{"formula": "Hf2IrAl8", "sg": "P4/mmm", "case": "neutral O interstitial, 33-atom cell, from the pure elements", "xc": "SevenNet-0 (machine-learned potential)", "formation enthalpy [eV]": -2.48}
{"formula": "WMo2VSe8", "sg": "Pmm2", "case": "neutral Mo interstitial, 24-atom cell, from the pure elements", "xc": "DFT (LDA)", "remark": "doubtful: it includes the strain energy of another functional's geometry", "formation enthalpy [eV]": 1.13}
{"formula": "PtTiNb2S8", "sg": "P3m1", "case": "neutral S interstitial, 36-atom cell, from the pure elements", "xc": "rVV10", "formation enthalpy [eV]": 1.41}
{"formula": "AcLiSbH", "sg": "P3m1", "case": "neutral Ac vacancy, 32-atom cell, from the pure elements", "xc": "BEEF-vdW", "formation enthalpy [eV]": 6.29}
{"formula": "NiSrTeO6", "sg": "P312", "case": "neutral Ar interstitial, 27-atom cell, from the pure elements", "xc": "r²SCAN+rVV10", "formation enthalpy [eV]": 3.77}
{"formula": "Zn4CuHf5", "sg": "P4/mmm", "case": "neutral Zn vacancy (site 1 of 2), 40-atom cell, from the pure elements", "xc": "DFT (PBEsol)", "formation enthalpy [eV]": 1.79}
{"formula": "Au6NiMg", "sg": "P4/mmm", "case": "neutral Mg on the Au site (site 1 of 2), 32-atom cell, from the pure elements", "xc": "DFT (LDA)", "remark": "doubtful: it includes the strain energy of another functional's geometry", "formation enthalpy [eV]": -1.09}
{"formula": "Y3RhPd2In2Sn", "sg": "Cm", "case": "neutral Sn-on-In antisite, 27-atom cell, from the pure elements", "xc": "DFT (r2SCAN)", "formation enthalpy [eV]": -0.41}